First-principles data

| Crystal | Symmetry | Functional | Remark | Calculated energy gap [eV] |
|---|---|---|---|---|
| Cs2NaYCl6 | Fm-3m | an optimally tuned hybrid with spin-orbit coupling | - | 8.90 |
| rhombohedral Sc2CO | R-3m | r²SCAN | - | 0.00 |
| triclinic NaAgCl4 | P-1 | r2SCAN+rVV10 | - | 0.58 |
| monoclinic CeNbN3 | P2_1/m | HSE06 | - | 2.10 |
| tetragonal Ag2PdF4 | P4/mmm | HSE06 | - | 2.41 |
| orthorhombic ZnB2C2 | Pnnm | HSE06 | - | 1.40 |
| cubic IrSeI | F-43m | optB86b-vdW | - | 0.94 |
| monoclinic ErS2 | P2_1/c | PBEsol | 4f levels left out | 0.07 |